Calculated properties

amorphous Al₂O₃ with 7.2×10¹⁴ OH/cm², MoCl5 adsorbed on a full inhibitor layer of phenol (bound by phenol + OH* → C6H5O* + H2O; 3.6 per nm²), less one molecule per cell,, 1.11 nm² surface unit cell, gas-phase pressure of 10 Pa by transition-state theory on HSE06-D3(BJ)//r²SCAN+rVV10 (remark: not checked against measurements; one patch of a glass that a learned potential made; the slab has a lower form; with estimated vibrations) → log10 of the fractional coverage of physisorbed or chemisorbed intact molecules in equilibrium with the gas at 400 °C, not counting reactions -2.3
amorphous HfO₂ with 6.7×10¹⁴ OH/cm², dichlorobis(cyclopentadienyl)hafnium adsorbed on a full inhibitor layer of butanethiol (bound by BuSH + OH* → C4H9S* + H2O; 3.3 per nm²), 1.19 nm² surface unit cell, gas-phase pressure of 10 Pa by transition-state theory on r²SCAN+rVV10 (remark: not checked against measurements; one patch of a glass that a learned potential made; with estimated vibrations) → log10 of the fractional coverage of physisorbed or chemisorbed intact molecules in equilibrium with the gas at 250 °C, not counting reactions -6.7
clean ruthenium (0001) surface, HfCl4 adsorbed on a full inhibitor layer of trichloro(propyl)silane (bound by Si(nPr)Cl3 → SiC3H7Cl* + 2 Cl*; 1.3 per nm²), less one molecule per cell,, 1.57 nm² surface unit cell, gas-phase pressure of 10 Pa by transition-state theory on r²SCAN+rVV10 (remark: not checked against measurements; with estimated vibrations) → log10 of the fractional coverage of physisorbed or chemisorbed intact molecules in equilibrium with the gas at 250 °C, not counting reactions 0.0
amorphous SiO2 with 4.1 OH per nm², (cyclopentadienyl)tris(dimethylamido)hafnium adsorbed on a full inhibitor layer of pivalic acid (bound by tBuCOOH + OH* → C5H9O2* + H2O; 2.8 per nm²), 1.45 nm² cell, gas at 10 Pa by transition-state theory on r²SCAN+rVV10 (remark: not checked against measurements; one patch of a glass that a learned potential made; the slab has a lower form; with estimated vibrations) → log10 of the fractional coverage of physisorbed or chemisorbed intact molecules in equilibrium with the gas at 250 °C, not counting reactions -7.5
amorphous Si3N4 with 4.3 NH2 and 4.3 NH per nm², MoOF4 adsorbed on a full inhibitor layer of acetylacetone (enol) (bound by Hacac + NH2* → C5H7O2* + NH3; 3.4 per nm²), less one molecule per cell,, 1.16 nm² cell, gas at 10 Pa by transition-state theory on rev-vdW-DF2//r²SCAN+rVV10 (remark: not checked against measurements; one patch of a glass that a learned potential made; the slab has a lower form; with estimated vibrations) → log10 of the fractional coverage of physisorbed or chemisorbed intact molecules in equilibrium with the gas at 400 °C, not counting reactions -5.6
clean tungsten (110) surface, (cyclopentadienyl)trimethoxohafnium adsorbed on a full inhibitor layer of butanethiol (bound by BuSH → C4H9* + S* + ½ H2; 2.7 per nm²), 1.48 nm² surface unit cell, gas-phase pressure of 10 Pa by transition-state theory on r²SCAN+rVV10 (remark: not checked against measurements; with estimated vibrations) → log10 of the fractional coverage of physisorbed or chemisorbed intact molecules in equilibrium with the gas at 250 °C, not counting reactions -6.7
TiN(111), with a full layer of O in the places of the next N, and H on one O in three, pentakis(dimethylamido)tantalum adsorbed, 0.93 nm² cell, gas at 10 Pa by transition-state theory on optB88-vdW//r²SCAN+rVV10 (remark: not checked against measurements) → log10 of the fractional coverage of physisorbed or chemisorbed intact molecules in equilibrium with the gas at 250 °C, not counting reactions -3.2
bare Mo(110), MoOF4 adsorbed on a full inhibitor layer of butanethiol (bound by BuSH → C4H9S* + ½ H2; 5.9 per nm²), less one molecule per cell,, 1.54 nm² cell, gas at 10 Pa by transition-state theory on r²SCAN+rVV10 (remark: not checked against measurements; it binds more strongly between the inhibitors; the adsorbed precursor is ionized, so this holds only at about one per cell; with estimated vibrations) → log10 of the fractional coverage of physisorbed or chemisorbed intact molecules in equilibrium with the gas at 400 °C, not counting reactions -0.4
bare Cu(111), H2 adsorbed on a full inhibitor layer of methanethiol (bound by MeSH → CH3S* + ½ H2; 6.1 per nm²), 1.48 nm² cell, gas at 10 Pa by transition-state theory on optB88-vdW//r²SCAN+rVV10 (remark: r2SCAN+rVV10 missed its lab check on layers' densities and losses) → log10 of the fractional coverage of physisorbed or chemisorbed intact molecules in equilibrium with the gas at 250 °C, not counting reactions -7.7
hydroxylated m-ZrO₂(-111) surface (4.5 bridging OH/nm²), tetrakis(dimethylamido)hafnium adsorbed on a full inhibitor layer of bis(dimethylamino)dimethylsilane (bound by SiMe2(NMe2)2 + H* → SiC4H12N* + C2H7N; 2.3 per nm²), 1.33 nm² surface unit cell, gas-phase pressure of 10 Pa by transition-state theory on ωB97M-V//r²SCAN+rVV10 (remark: not checked against measurements; the reference layer relaxed to a lower form; with estimated vibrations) → log10 of the fractional coverage of physisorbed or chemisorbed intact molecules in equilibrium with the gas at 250 °C, not counting reactions -9.7